First-principles data

rhombohedral CdGaSbSe (space group R3m), sulfur-on-antimony substitution, 1 in 13 | DFT (r2SCAN) (remark: doubtful) | substitutional energy 0.00 eV
monoclinic InGa₅Se₂S₄ (space group Cm), tellurium-on-selenium substitution (site 2 of 2), 1 in 6 | rVV10 | substitutional energy 0.62 eV
rhombohedral BiInMn₂O₆ (space group R3), iron-on-manganese substitution (site 1 of 2), 1 in 8 | DFT (r2SCAN) | substitutional energy 1.57 eV
tetragonal Nb₄N₃, iron-on-niobium substitution (5-fold site), 1 in 20 | r2SCAN+rVV10 | substitutional energy 2.00 eV